Simulation summary

Q: What does HSE06 hybrid DFT give for Au3Ni4In2 (space group C2/m)?
A: The E_f is -0.06 eV atom⁻¹.

Task: estimate the DFT (PBEsol) result for HgBe6Te7 (space group I-4m2).
Answer: E_f -0.29 eV atom⁻¹